Task: estimate the r2SCAN+rVV10 result for the reaction O-H* + Ru(EtCp)(NC4H4) → O-Ru(NC4H4)* + EtCpH (Ru(EtCp)(NC4H4) = (ethylcyclopentadienyl)(pyrrolyl)ruthenium) on Cu2O(100) with 5.6 bridging OH/nm² (model of native copper oxide) (A = 1.43 nm² per cell).
Answer: product-state length of the newly formed Ru–O bond 1.94 Å

Q: What does HSE06 ΔSCF on r2SCAN+rVV10 geometries give for a C atom (bonded to 3 H and C) of intact adsorbed EtOH on bare (100)-oriented silicon surface with asymmetric dimers in a primitive (2×2) pattern (areal coverage of 0.85 per square nanometer) (remark: not checked against measurements)?
A: The core-level C 1s binding-energy shift (relative to C bonded to 3 H and C in gaseous EtOH) is 0.29 eV.

Task: estimate the r2SCAN ΔSCF on r2SCAN+rVV10 geometries result for an O atom (bonded to H, and to 2 Al and Ni of the surface) of intact adsorbed OH on bare NiAl(110) surface (areal coverage of 1.08 per square nanometer) (remark: its lab check passed, but had no case like this).
Answer: O 1s XPS peak position on a Fermi-referenced binding-energy scale calibrated with one measured line 532.35 eV

Task: estimate the DD-PBE0 on HSE06 geometries result for the B-Ga pair (B_Si–Ga_Si) in α-quartz SiO2 (charge -1, spin 1/2, about C1 symmetry, nucleus: Si with 4 O at 1.59 to 1.63 Å, 3.77 Å from the atom with the most spin) (remark: the isotropic part lacks core polarization).
Answer: A_iso(²⁹Si) 0.37 MHz and b(²⁹Si) (A∥ = a + 2b) -0.29 MHz

Task: estimate the r2SCAN meta-GGA result for a Zn atom (bonded to 3 O; to 4 O without the defect; 1.74 Å from the defect) at an O vacancy (charge 0; the missing O was bonded to 1 In, 1 Ga and 2 Zn; nearest metals Ga at 1.7 Å, Zn at 1.7 Å, In at 1.8 Å, Zn at 2.3 Å and In at 3.4 Å) in amorphous In-Ga-Zn oxide (In:Ga:Zn = 1:1:2) (remark: such values missed their lab check; a learned potential made the glass).
Answer: QCC C_Q for Zn-67 -19.2 MHz and quadrupole asymmetry parameter η 0.37

Task: estimate the LC-ωPBE-D3(BJ)/SMD//B3LYP-D4 result for the Ge-Si bond-breaking step in wet etching of SiGe (modeled by the GeH(SiH3)F-SiH3 cluster) by liquid water (extra explicit H2O: 3, medium: pure water, mechanism: associative) (remark: this method missed its lab check; the change with temperature is unreliable; ωB97M-V's barriers for Ge and SiGe are far above those from measured etch rates).
Answer: log10 of the reaction rate per bond in 1/s from the Eyring equation for pure water at 80 °C -13.5 and log10 of the reaction rate per bond in 1/s from the Eyring equation for pure water at 160 °C -10.0

Task: estimate the optB88-vdW//r2SCAN+rVV10 result for the reaction O-H* + Ru(tmm)(CO)3 → O-Ru(CO)3(tmm·H)* (Ru(tmm)(CO)3 = tricarbonyl(trimethylenemethane)ruthenium) at a full inhibitor layer of trimethoxy(propyl)silane (bound by Si(nPr)(OMe)3 + H* → SiC5H13O2* + CH4O; 2.5 per nm²) on a-HfO2 with a surface OH coverage of 6.7 per nm² (A = 1.19 nm² per cell) (remark: not checked against measurements; from a constrained structure, not a true saddle; one patch of a glass that a learned potential made).
Answer: apparent barrier (transition state vs. separated reactants) 2.92 eV, energy barrier with respect to the adsorbed state 3.59 eV and increase in TS energy caused by the inhibitor, relative to the uninhibited surface, each at its best site 2.67 eV

Q: What does ωB97X-D3(BJ) give for gaseous ZnHF (name: fluorohydridozinc)?
A: The distance between the zinc and hydrogen atoms is 1.507 Å, the distance between the zinc and fluorine atoms is 1.755 Å and the F-Zn-H bond angle is 180 degrees.

Q: What does HSE06 hybrid DFT give for an O vacancy near the interface of amorphous Al2O3 on bixbyite In2O3(001) (4.8 Å into the bixbyite In2O3 from interface 2, total charge +1, reaction: H in the O vacancy → the vacancy + H on a nearby anion) (remark: one path at one site in one model; not checked against measurements)?
A: The forward reaction barrier is 1.52 eV, the reverse energy barrier is 0.96 eV and the energy change of the reaction (products minus reactants) is 0.56 eV.

Task: estimate the r2SCAN meta-GGA result for Be migration by the vacancy mechanism in wurtzite AlN [P63mc] (path: the lowest for long-range travel within one plane, on Al's site, paired with a vacancy of Al, charge -4) (remark: the pair may not be bound; a rival form or path lies close; not checked against measurements).
Answer: energy barrier to migration with the cell volume changed hydrostatically by -1.5% 2.126 eV, energy barrier to migration with the cell volume changed hydrostatically by +1.5% 2.126 eV, hopping barrier for (001) biaxial strain of -2% 2.125 eV, hopping barrier for (001) biaxial strain of +2% 2.075 eV, lowest migration barrier over all orientations with uniaxial stress along [100] giving -1% strain 2.094 eV and lowest migration barrier over all orientations with uniaxial stress along [100] giving +1% strain 2.063 eV

Task: estimate the r2SCAN meta-GGA result for HfO2 (polar orthorhombic, No. 29) doped with Al and Nb on 6.25% and 6.25% of the cation sites respectively (stress-free, Hf28Al2Nb2O64 SQS supercell, one configuration) (remark: not checked against measurements).
Answer: Hill average of the bulk modulus, KH 191 GPa and Hill-averaged shear modulus 105 GPa

Q: What does HSE06 hybrid DFT give for P at an interstitial site in rutile GeO2 [P42/mnm, #136] (remark: a lower state may be missing; this method missed its lab check)?
A: The max. stable charge state q is 5 e and the lower limit of the stable charge states is 0.00 e.